Computed values

[r²SCAN+rVV10] non-crystalline InGaZnO₄ bearing 6.9 surface OH groups per nm², reaction O-H* + O-TaCl4* → (O)2TaCl3* + HCl (later ligand exchange; following O-H* + TaCl5 → O-TaCl4* + HCl; the grafted Ta is bonded to one O and one OH of the surface), cell area 1.16 nm² (remark: one patch of a glass that a learned potential made; charges from the smooth valence density): net charge on the reacting O atom from Bader analysis of the transition state = -1.20 e, net charge on the reacting H atom from Bader analysis of the transition state = 0.47 e, net charge on the reacting Ta atom from Bader analysis of the transition state = 2.69 e, net charge on the reacting Cl atom from Bader analysis of the transition state = -0.53 e
[r²SCAN+rVV10] monoclinic HfO₂(-111) with hydroxyl coverages of 2.3 OH/nm² (terminal) and 2.3 OH/nm² (bridging), reaction O-H* + O-AlMe(OiPr)* → (O)2Al(OiPr)* + CH4 (later ligand exchange; following O-H* + AlMe2(OiPr) → O-AlMe(OiPr)* + CH4; the grafted Al is bonded to one O and one OH of the surface), 1.31 nm² supercell: qB(reacting O, TS) = -1.44 e, qB(reacting H, TS) = 0.41 e, qB(reacting Al, TS) = 2.54 e, qB(reacting C, TS) = -0.62 e